Calculated properties

Crystal, Space group, Case, observed, Method, Remark, Electron band mass [m_0]
PbMn2F6, P-31m, on the lattice of PbCo2F6, -, r²SCAN+rVV10, -, 0.62
scheelite-type YVO4, I41/a, "+2.4% biaxial strain in the (100) plane, other dimensions held", -, DFT (PBEsol), doubtful, 2.80
W4Se5Te3, P3m1, -1% biaxial strain in the (0001) plane, -, rev-vdW-DF2, doubtful: the gap is so narrow that the bands may be inverted, 0.49
C10H6F6N2O2, P-1, at 2 GPa, -, r²SCAN+D3(BJ), -, 1.90
fluorite calcium fluoride, -, +1% axial strain in the [111] direction, -, WC, -, 0.55
Ga2AuAgS4, P222_1, -, -, DFT (PBEsol), -, 0.08
H8N2ClF, F-43m, at 7.5 GPa, -, MS2, -, 0.44
BePb3S4, I-42m, -, -, DFT (PBEsol), doubtful: the gap is so narrow that the bands may be inverted, 0.91
WTeO6, P-3, -, -, DFT (PBEsol), -, 0.51
AlCrF6, R-3, -, -, HLE16, -, 4.22
C28H22O2S4, P21/c, at 1 GPa, -, SCC-DFTB+LJ (tight binding), -, 5.01
Al6InP7, R3m, +2% axial strain in the [11-20] direction, -, DFT (PBEsol), -, 0.35
GaInS2, P3m1, at the lattice parameters of InGaSe2, -, HSEsol, -, 0.21
Cd3Be3SeTe5, P3m1, at the lattice parameters of Be3Zn3SeTe5, -, HSE06 hybrid DFT, -, 0.24
TaYMgSrO6, F-43m, at the lattice parameters of BaMgYTaO6, -, HSE06 hybrid DFT, -, 1.00
neon, Fm-3m, -, "Ne (solid, Fm-3m): electron mass = 0.5 m_e (from Wannier series of CH3I impurity, impurity exciton spectra)", rVV10, -, 0.77
Al7PAs2Sb4, R3m, -, -, DFT (PBEsol), -, 0.13
BiBaSe2F, P4/nmm, "uniaxially strained by +1.5% along [110], zero transverse strain", -, AM05, -, 0.15
LaGeNbO6, P-31c, -, -, TM, -, 1.18
Cs3SO4F, I4/mcm, -, -, HSE06 hybrid DFT, -, 0.42
C22H24S2, P-1, -, -, rVV10, doubtful, 3.55
HfZrSeO5, Pm, -, -, r²SCAN+rVV10, -, 0.55
lithium tetraselenophosphate, Pmn2_1, -2.4% (010) biaxial strain, -, HISS, doubtful, 0.70
ScHTeSe, Cmc21, -, -, HSE06+D3, -, 0.60
AlAg2NaF6, Fm-3m, at 1.5 GPa, -, TASK, -, 0.56
cubic perovskite rubidium calcium hydride, -, -, -, AK13, -, 0.88
Cd2TaN3, C2/m, "+2.4% uniaxial strain along [100], other dimensions held", -, r2SCAN meta-GGA, -, 0.29
CsBrF2, R-3m, -, -, r2SCAN meta-GGA, -, 1.29
silicon disulfide, C2/m, -, -, PBEsol+D3(BJ), doubtful, 0.38
PbWO4, P2_13, at the lattice parameters of WSnO4, -, AM05, -, 2.92
germanium tetrabromide, I-42m, at 1.5 GPa, -, rVV10, doubtful, 0.89
BiTaLi6O8, Fmm2, -1% axial strain in the [010] direction, -, DFT (PBEsol), -, 0.97